DFT results

According to LAK on r²SCAN geometries, a Ga atom (bonded to 5 O at 1.86 to 2.17 Å) in indium gallium oxide (amorphous, 1 In per 1 Ga) (non-defective cell, melt-quench realization 8) (remark: such values missed their lab check; a learned potential made the glass) has a ⁷¹Ga C_Q of -15.1 MHz.
According to LAK on r²SCAN geometries, a Ga atom (neighbours O at 1.85, 1.86 and 1.94 Å; H at 1.49 Å; nearest metal Ga at 2.91 Å; 1.49 Å from the defect) at interstitial H (charge -1; as H on metal; nearest metals Ga at 1.5 Å, Ga at 2.5 Å, Ga at 2.8 Å, Ga at 3.2 Å and Ga at 3.4 Å) in amorphous Ga2O3 (remark: such values missed their lab check; a learned potential made the glass; usually not the lowest form at this charge) has a ⁷¹Ga C_Q of -46.3 MHz and a η_Q of 0.09.
According to HSE06 on r²SCAN geometries, a Ga atom (bonded to 4 O; 2.58 Å from the defect) at interstitial H (charge +1; as a hydroxyl; nearest metals Ga at 2.3 Å, Ga at 2.4 Å, Ga at 2.6 Å, Zn at 2.6 Å and Ga at 3.1 Å) in amorphous Ga-Zn oxide (Ga:Zn = 5:1) (remark: such values missed their lab check; a learned potential made the glass) has a ⁷¹Ga C_Q of 14.6 MHz.
At the r²SCAN with semicore states level, a Ga atom (bonded to 4 O at 1.81 to 1.89 Å) in amorphous In-Ga-Zn-O (In:Ga:Zn = 2:1:1) (non-defective cell, melt-quench realization 8) (remark: such values missed their lab check; a learned potential made the glass) shows a ⁷¹Ga C_Q of -28.0 MHz.
According to r2SCAN, a Ga atom (bonded to 5 O; 3.28 Å from the defect) at interstitial H (charge -1; as H on metal; nearest metals Ga at 1.7 Å, Zn at 1.9 Å, Ga at 2.5 Å, Ga at 2.6 Å and Ga at 3.2 Å) in amorphous In-Ga-Zn oxide (In:Ga:Zn = 1:4:1) (remark: such values missed their lab check; a learned potential made the glass; usually not the lowest form at this charge) has a ⁷¹Ga C_Q of -15.9 MHz and a η_Q of 0.13.
According to LAK on r²SCAN geometries, a Ga atom (bonded to 4 O; 3.97 Å from the defect) at interstitial H (charge -1; as a hydroxyl; nearest metals Ga at 2.3 Å, Ga at 2.5 Å, In at 2.5 Å, Ga at 2.9 Å and In at 3.0 Å) in indium gallium oxide (amorphous, 1 In per 2 Ga) (remark: such values missed their lab check; a learned potential made the glass; metals trap two of the electrons, and in HSE06 such forms are almost never as stable as charge +1; includes a lasting rearrangement of the glass) has a ⁷¹Ga C_Q of 14.4 MHz.
At the LAK on r²SCAN geometries level, a Ga atom (bonded to 4 O; 3.56 Å from the defect) at an O vacancy (charge +2; the missing O was bonded to 1 In and 2 Ga; nearest metals Ga at 1.9 Å, In at 2.0 Å, Ga at 2.2 Å, In at 2.9 Å and Ga at 3.6 Å) in amorphous In-Ga-Zn-O (In:Ga:Zn = 2:3:1) (remark: such values missed their lab check; a learned potential made the glass; includes a lasting rearrangement of the glass) shows a ⁷¹Ga C_Q of -15.4 MHz.
According to r2SCAN, a Ga atom (with a share of the trapped electrons; neighbours O at 1.86, 1.90 and 1.94 Å; nearest metal Ga at 2.49 Å; 3.08 Å from the defect) at interstitial H (charge -1; as a hydroxyl; nearest metals Ga at 2.5 Å, Zn at 2.6 Å, Zn at 2.8 Å, Zn at 2.8 Å and Ga at 3.1 Å) in gallium zinc oxide (amorphous, 1 Ga per 1 Zn) (remark: such values missed their lab check; a learned potential made the glass; metals trap two of the electrons; includes a lasting rearrangement of the glass; the sign means little, as η is near 1) has a ⁷¹Ga C_Q of 15.1 MHz and a η_Q of 0.78.
According to LAK on r²SCAN geometries, a Ga atom (bonded to 4 O; 3.92 Å from the defect) at an O vacancy holding one H (charge -1; as H on metal; the missing O was bonded to 4 Zn; nearest metals Zn at 1.8 Å, Zn at 1.8 Å, Zn at 2.0 Å, Zn at 2.2 Å and Ga at 3.1 Å) in gallium zinc oxide (amorphous, 1 Ga per 2 Zn) (remark: such values missed their lab check; a learned potential made the glass; it may ionize in a larger cell; metals trap two of the electrons, and in HSE06 such forms are almost never as stable as charge +1) has a ⁷¹Ga C_Q of 13.8 MHz.
According to r2SCAN, a Ga atom (bonded to 5 O; 3.82 Å from the defect) at an O vacancy holding one H (charge +1; as H on metal; the missing O was bonded to 3 Ga; nearest metals Ga at 1.7 Å, Ga at 2.1 Å, Ga at 2.2 Å, Ga at 3.4 Å and Ga at 3.6 Å) in indium gallium oxide (amorphous, 1 In per 5 Ga) (remark: such values missed their lab check; a learned potential made the glass; the structure isn't a minimum in HSE06) has a ⁷¹Ga C_Q of -20.0 MHz and a η_Q of 0.47.
At the HSE06 on r²SCAN geometries level, a Ga atom (neighbours O at 1.83, 1.83 and 1.84 Å; H at 1.57 Å; nearest metal Ga at 2.96 Å; 1.57 Å from the defect) at interstitial H (charge -1; as H on metal; nearest metals Ga at 1.6 Å, Zn at 1.8 Å, Ga at 2.9 Å, Ga at 3.2 Å and In at 3.4 Å) in amorphous In-Ga-Zn-O (In:Ga:Zn = 3:2:1) (remark: such values missed their lab check; a learned potential made the glass; usually not the lowest form at this charge) shows a ⁷¹Ga C_Q of -12.1 MHz and a η_Q of 0.77.
At the LAK on r²SCAN geometries level, a Ga atom (bonded to 4 O; 2.62 Å from the defect) at interstitial H (charge +1; as a hydroxyl; nearest metals Ga at 2.4 Å, Zn at 2.4 Å, Ga at 2.6 Å, Ga at 3.1 Å and Ga at 3.3 Å) in amorphous Ga-Zn oxide (Ga:Zn = 2:1) (remark: such values missed their lab check; a learned potential made the glass) shows a ⁷¹Ga C_Q of -13.0 MHz.
According to r2SCAN, a Ga atom (neighbours O at 1.89, 1.90, 1.93 and 2.25 Å; H at 1.62 Å; nearest metal Zn at 2.91 Å; 1.62 Å from the defect) at an O vacancy holding two H (charge 0; as two H on metals; the missing O was bonded to 2 Ga and 1 Zn; nearest metals Ga at 1.7 Å, Zn at 2.6 Å, Ga at 2.6 Å, Ga at 3.1 Å and Ga at 3.1 Å) in amorphous In-Ga-Zn-O (In:Ga:Zn = 1:2:1) (remark: such values missed their lab check; a learned potential made the glass; includes a lasting rearrangement of the glass) has a ⁷¹Ga C_Q of 25.6 MHz and a η_Q of 0.39.
At the r²SCAN with semicore states level, a Ga atom (bonded to 4 O at 1.82 to 1.87 Å) (the 2nd highest in coupling of 3 such) in amorphous In-Ga-Zn-O (In:Ga:Zn = 4:1:1) (non-defective cell, melt-quench realization 5) (remark: such values missed their lab check; a learned potential made the glass) shows a ⁷¹Ga C_Q of 7.3 MHz.
At the LAK on r²SCAN geometries level, a Ga atom (bonded to 4 O at 1.83 to 1.85 Å) (the higher in coupling of 2 such) in amorphous In-Ga-Zn-O (In:Ga:Zn = 1:3:2) (non-defective cell, melt-quench realization 8) (remark: such values missed their lab check; a learned potential made the glass) shows a ⁷¹Ga C_Q of 21.4 MHz.
According to r2SCAN, a Ga atom (bonded to 5 O; 2.37 Å from the defect) at an O vacancy holding two H (charge +2; as one H on metal and a hydroxyl; the missing O was bonded to 1 In and 2 Ga; nearest metals Ga at 1.8 Å, Ga at 2.0 Å, In at 2.6 Å, In at 3.3 Å and In at 3.3 Å) in indium gallium oxide (amorphous, 2 In per 1 Ga) (remark: such values missed their lab check; a learned potential made the glass; includes a lasting rearrangement of the glass) has a ⁷¹Ga C_Q of -20.4 MHz and a η_Q of 0.18.